Computed values

1. Al in place of Ru at the Σ = 7 (321) symmetric tilt grain boundary (tilt axis [-111]) in CsCl-type RuAl, antisite on the Ru sublattice, 1.4 Å from the boundary plane, areal density 1/1.00 nm⁻²: r2SCAN (remark: not checked against measurements) energy change on moving the solute from a substitutional site in bulk RuAl to the segregation site -0.58 eV